DFT results

Calculations on CdHg2S3 (Cm) (-2% biaxial strain in the (100) plane) with PBEsol+D3(BJ) yield a volume of 24 Å³/atom.
Calculations on BiSnF (P3m1, trigonal) with PBE+D3(BJ) yield an electronic density of states near the Fermi level (within about 0.2 eV) of 0.535 states/eV per atom.
Calculations on Co3Pd (C2/m) with WC yield a net spin moment of 1.4 μB/atom.
With PBE+SOC, we obtain for tetragonal GeO2 (at 3 GPa) a reciprocal of the direction-averaged inverse hole effective mass of 1.304 m₀.
With GGA-PBE, we obtain for Nb3Ti2N5 (P-6m2, hexagonal) an electronic density of states near the Fermi level (within about 0.2 eV) of 0.483 states/eV per atom.
With GFN1-xTB (tight binding), we obtain for ordered In0.75Ga0.25N (P3m1, trigonal) (+0.5% biaxial strain in the (0001) plane) a strain energy per atom of 0.356 meV atom⁻¹ and a mean in-plane stress (negative in compression) of 0.704 GPa.
Calculations on AlInN2 (R-3m) with GGA-PBEsol (remark: doubtful) yield a reciprocal of the direction-averaged inverse hole effective mass of 0.699 m₀.
Calculations on B2 RuTi (at 4.5 GPa) with LDA yield an electronic density of states near the Fermi level (within about 0.2 eV) of 0.274 states/eV per atom, a mean carrier speed at the Fermi energy of 7.019 10⁵ m/s, a direction-averaged Drude plasma frequency of 5.321 eV and an orientationally averaged ρλ figure of merit of 13.15 10⁻¹⁶ Ω m².